[optB88-vdW] Si2CGe (P-4m2): D(E) averaged from about 0.2 eV below to about 0.2 eV above E_F = 0.046 states/eV per atom
[DFT-r2SCAN] Ba3Y (No. 65): D(E) averaged from about 0.2 eV below to about 0.2 eV above E_F = 1.238 states/eV per atom, Fermi velocity averaged over the Fermi surface = 2.535 10⁵ m/s, free-carrier plasma energy averaged over all directions = 2.216 eV, ⟨ρλ⟩ (orientational average) = 33.06 10⁻¹⁶ Ω m²
[AM05] LaSr4 (No. 166): D(E) averaged from about 0.2 eV below to about 0.2 eV above E_F = 1.191 states/eV per atom
[DFT (LDA)] La4Ga2N (No. 139): D(E) averaged from about 0.2 eV below to about 0.2 eV above E_F = 0.703 states/eV per atom
[TM] CaLiAl (No. 189), lattice parameters set to CaMgAl values (remark: doubtful): D(E) averaged from about 0.2 eV below to about 0.2 eV above E_F = 0.979 states/eV per atom
[AM05+SOC] TaVCrRu (P4mm): D(E) averaged from about 0.2 eV below to about 0.2 eV above E_F = 0.480 states/eV per atom
[rev-vdW-DF2] beta-AuSe (C2/m), +1.5% uniaxial strain along [001], other dimensions held: D(E) averaged from about 0.2 eV below to about 0.2 eV above E_F = 0.082 states/eV per atom
[rev-vdW-DF2] beta-MoB (Cmcm), +0.8% biaxial strain in the (001) plane: D(E) averaged from about 0.2 eV below to about 0.2 eV above E_F = 0.475 states/eV per atom, Fermi velocity averaged over the Fermi surface = 5.666 10⁵ m/s, strain energy E_s = 2.312 meV atom⁻¹, average in-plane stress (tensile positive) = 4.596 GPa
[r²SCAN+SOC] Au2Pd2In (C2/m), on the lattice of Au2Cu2In: D(E) averaged from about 0.2 eV below to about 0.2 eV above E_F = 0.332 states/eV per atom
[MS1] Ni2PdS4 (No. 65): D(E) averaged from about 0.2 eV below to about 0.2 eV above E_F = 0.481 states/eV per atom
[DFT-HSE06] W2Nb (Cmcm), +2.4% biaxial strain in the (100) plane, other dimensions held: D(E) averaged from about 0.2 eV below to about 0.2 eV above E_F = 0.393 states/eV per atom, strain energy E_s = 35.64 meV atom⁻¹, average in-plane stress (tensile positive) = 13.81 GPa
[r²SCAN+SOC] Mg2TaIn (No. 123): D(E) averaged from about 0.2 eV below to about 0.2 eV above E_F = 0.330 states/eV per atom, Fermi velocity averaged over the Fermi surface = 5.087 10⁵ m/s
[rMS-RPBEl] Cs2NaZnF6 (No. 225) (remark: doubtful: the average over energy may be far from the value at the Fermi level itself, and can even change the other way): D(E) averaged from about 0.2 eV below to about 0.2 eV above E_F = 0.998 states/eV per atom
[mBEEF] TaPd (P4/nmm): D(E) averaged from about 0.2 eV below to about 0.2 eV above E_F = 0.513 states/eV per atom, Fermi velocity averaged over the Fermi surface = 4.822 10⁵ m/s
[DFT (LDA)] NbMoS4 (Amm2): D(E) averaged from about 0.2 eV below to about 0.2 eV above E_F = 0.518 states/eV per atom
[LAK] LaYSnSe (No. 160): D(E) averaged from about 0.2 eV below to about 0.2 eV above E_F = 0.297 states/eV per atom, Fermi velocity averaged over the Fermi surface = 4.320 10⁵ m/s
[AM05] IrIn6 (P4/mmm) (remark: doubtful): D(E) averaged from about 0.2 eV below to about 0.2 eV above E_F = 0.499 states/eV per atom
[DFT-PBEsol] CaAuCuSi2 (No. 119): D(E) averaged from about 0.2 eV below to about 0.2 eV above E_F = 0.284 states/eV per atom, Hill shear modulus = 51.45 GPa, Young's modulus E in the Hill approximation = 132.7 GPa, stiffness matrix element C11 = 177.2 GPa, stiffness matrix element C12 = 42.31 GPa, stiffness matrix element C13 = 80.15 GPa
[DFT-HSE06] YMoGe (No. 129), lattice parameters set to YTaGe values: D(E) averaged from about 0.2 eV below to about 0.2 eV above E_F = 0.527 states/eV per atom, near-E_F spin polarization = -35.35 %, maximum local spin moment = 0.216 Bohr magnetons
[DFT-r2SCAN] TaNb2Rh3 (No. 123): D(E) averaged from about 0.2 eV below to about 0.2 eV above E_F = 0.767 states/eV per atom, free-carrier plasma energy averaged over all directions = 7.180 eV, ω_p (basal plane) = 7.290 eV, Drude plasma energy ħω_p along the c axis = 6.954 eV, ⟨ρλ⟩ (orientational average) = 6.364 10⁻¹⁶ Ω m², basal-plane resistivity scaling figure of merit (ρ_0λ) = 6.060 10⁻¹⁶ Ω m²
[r²SCAN+SOC] AlPd2Ga (Cmcm), on the lattice of MgPd2Ga: D(E) averaged from about 0.2 eV below to about 0.2 eV above E_F = 0.322 states/eV per atom
[DFT-PBEsol] TmBi2O4Br (No. 123), (001) in-plane biaxial strain of +1.5%, no out-of-plane cell relaxation: D(E) averaged from about 0.2 eV below to about 0.2 eV above E_F = 0.827 states/eV per atom, near-E_F spin polarization = -100 %, maximum local spin moment = 1.791 Bohr magnetons, strain energy E_s = 5.633 meV atom⁻¹, average in-plane stress (tensile positive) = 3.653 GPa
[DFT-PBEsol] Ti2Se (P63/mmc), -1.2% biaxial strain in the (0001) plane: D(E) averaged from about 0.2 eV below to about 0.2 eV above E_F = 0.558 states/eV per atom, strain energy E_s = 3.051 meV atom⁻¹, average in-plane stress (tensile positive) = -2.504 GPa
[TPSS] Co2AlSi (Fm-3m), -0.8% biaxial strain in the (110) plane: D(E) averaged from about 0.2 eV below to about 0.2 eV above E_F = 0.282 states/eV per atom, Fermi velocity averaged over the Fermi surface = 6.199 10⁵ m/s, near-E_F spin polarization = 63.10 %, maximum local spin moment = 0.618 Bohr magnetons